formula & space group & theory & result \\
\hline
C9H11NO4S & P21, monoclinic & r²SCAN+rVV10 & mean Bader basin volume (C) 10.0 Å³; mean Bader basin volume (H) 6.1 Å³; mean Bader basin volume (O) 16.2 Å³; mean Bader basin volume (N) 12.7 Å³; mean Bader basin volume (S) 5.5 Å³ \\
VSnTe4 & C2/m, monoclinic & r²SCAN+rVV10 & electrons per atom (filled shells, Sn 5s) 1.5; band centre from the Fermi level (filled shells, Sn 5s) -7.28 eV; electrons per atom (filled shells, Sn 5p) 2.2; electrons per atom (filled shells, V 3d) 3.8; band centre from the Fermi level (filled shells, V 3d) -1.45 eV; electrons per atom (filled shells, Te 5s) 1.8 \\
C16H14F2O3S & P1, triclinic & r²SCAN+rVV10 & volume 9 Å³ per atom \\
NbHfGe & I4/mmm, tetragonal & r2SCAN meta-GGA & interband ε2 (3 eV) 16; interband ε2 (5 eV) 10 \\
C8H12O4 & P-1, triclinic & r²SCAN+rVV10 & distance to the next valence band 0.37 eV \\
Mn4LiO8 & P212121, orthorhombic & r²SCAN+U & Curie Weiss temperature 32 K \\
ScUTe3 & Cmcm & r²SCAN+rVV10 & states at the Fermi level per eV per atom of its element (Sc 3d) 0.14; states at the Fermi level per eV per atom of its element (U 6d) 0.078; states at the Fermi level per eV per atom of its element (U 5f) 0.42; states at the Fermi level per eV per atom of its element (Te 5s) 0.00; states at the Fermi level per eV per atom of its element (Te 5p) 0.022 \\
Ti6C3N2 & C2/m, monoclinic & r2SCAN meta-GGA & shear modulus 171 GPa; Young's modulus 410 GPa; Poisson ratio 0.20; density 4.92 g/cm³; hydrostatic bulk modulus 228 GPa; universal anisotropy index 0.00 \\